{"compound": "cubic zirconium monocarbide", "lab value": "bulk modulus 223 GPa (cubic, polycrystal, 293 K)", "method": "DFT (PBE)", "bulk modulus [GPa]": 223}
{"compound": "B2 nickel titanium", "lab value": "bulk modulus 140 GPa (B2)", "method": "r²SCAN+D4", "bulk modulus [GPa]": 176}